single O₂ molecule in an interstitial position in low-density (5.53 g/cm³) amorphous InGaZnO₄, vs. gas-phase O₂, Fermi level set to the CB edge, site by a void, relaxed structure for q = 0: triplet O₂, zero metal coordination on each O by HISS (remark: a learned potential made the glass; not checked against measurements, and a related check on crystals missed; without dispersion; one site in one model; includes a lasting rearrangement of the glass) -> defect formation energy E^f[X^q] for q = -1 -0.38 eV, defect formation energy E^f[X^q] for q = -2 -0.73 eV
CH3CHC adsorbed on Mo(110) by rev-vdW-DF2 (remark: this method missed its lab check; some starts fell apart, so it may be short-lived) -> E_f (vs. CH₄(g), H₂(g)) 1.76 eV
cyclo-CCH(O)CH₂CH₂CCHCH₂CH₂ adsorbed on Rh(211) by r²SCAN+rVV10//rev-vdW-DF2 (remark: the same calculation in rev-vdW-DF2 missed its lab check; the slab's lower magnetic state isn't used) -> formation energy relative to H₂O(g), CH₄(g) and H₂(g) 7.47 eV
amorphous indium gallium oxide (1:1 In:Ga) with one O replaced by N, at an O site with original Ga–O bonds of 1.82 and 2.01 Å and In–O bonds of 2.16 and 2.20 Å, E_F at the CBM, referenced to ½N₂ and ½O₂ by HISS (remark: a learned potential made the glass; not checked against measurements, and a related check on crystals missed; a single hole may be bound too weakly; one site in one model) -> defect formation energy E^f[X^q] for q = 0 4.87 eV
interstitial H near the interface of amorphous SiO2 on amorphous InGaZnO4, 4.0 Å into the amorphous InGaZnO4 from interface 2, bonded to 1 O at charge +1, bonded to 1 Ga at charge -1, Fermi level at the VBM of amorphous InGaZnO4, against H2 molecules by HISS (remark: one site in one model; not checked against measurements) -> E^f (q = 0) 2.70 eV, E^f (q = -1) 4.78 eV
CH₃C(C)CH₃* on Ir(111) by rev-vdW-DF2 (remark: this method missed its lab check) -> E_f (vs. CH₄(g), H₂(g)) 2.16 eV
Ni(CH3NC(CH2)NCH3)(Me-amd) adsorbed on Si-terminated NiSi2(111), Me-amd: N,N'-dimethylacetamidinate by r²SCAN+rVV10//rev-vdW-DF2 (remark: the same calculation in rev-vdW-DF2 missed its lab check) -> E_form using solid Ni and CH₄, NH₃ and H₂ gases as references 7.84 eV
CH₃N(C)CH* on W(110) by r²SCAN+rVV10//rev-vdW-DF2 (remark: the same calculation in rev-vdW-DF2 missed its lab check) -> formation energy relative to CH₄(g), NH₃(g) and H₂(g) 2.55 eV
cyclo[CH(SiI2)CHCHCHCH] adsorbed on Si-terminated C49-TiSi2(021) (axes a < c < b) by RPBE//rev-vdW-DF2 (remark: the same calculation in rev-vdW-DF2 missed its lab check; some starts fell apart, so it may be short-lived) -> formation energy ΔE_f with respect to gaseous HI, SiH₄, CH₄ and H₂ 5.84 eV
Pt(CH₂)* on Pt(111) by optB88-vdW//rev-vdW-DF2 (remark: the same calculation in rev-vdW-DF2 missed its lab check) -> formation energy with Pt(s), CH₄(g) and H₂(g) as reference states 1.59 eV
amorphous indium gallium zinc oxide (In:Ga:Zn = 2:1:2 in atomic ratio) with interstitial oxygen, at a site where it rests at charge 0 as a peroxide ion, with O bonded to Zn at 1.99 Å, Zn at 1.99 Å, and O bonded to Zn at 1.96 Å, In at 2.24 Å, Fermi level at the conduction band minimum, against ½O2 by HISS (remark: a learned potential made the glass; not checked against measurements, and a related check on crystals missed; one site in one model) -> defect formation energy E^f[X^q] for q = 0 0.29 eV, defect formation energy E^f[X^q] for q = -2 -1.47 eV
interstitial O atom in the vicinity of the a-Al₂O₃/a-InGaZnO₄ interface, on the a-InGaZnO₄ side, 2.3 Å from interface 1, bonds: 2 O at charge +2, 2 Ga and 1 Zn at charge -2, Fermi level at the valence band maximum of a-InGaZnO₄, chemical potential from O₂ molecules by r2SCAN (remark: one site in one model; the defect moves or rebonds away from this site; not checked against measurements) -> E^f (q = 0) 0.53 eV